Simulation summary

rev-vdW-DF2 run on amorphous SiO₂ surface carrying 4.1 × 10¹⁴ OH/cm², band of the O-H stretch of weakly hydrogen-bonded OH bonded to Si (one mode per cell) at the reacting site before the step O-H* + O-Ru(EtCp)* → (O)2Ru* + EtCpH (earlier: Ru(EtCp)(dmpd) binds at O-H and loses dmpd as Hdmpd; dmpd = 2,4-dimethylpentadienyl), slab model with a cell area of 1.5 nm² (remark: one small patch, and a learned potential made the glass) finished: mean length of the stretching bonds = 0.977 Å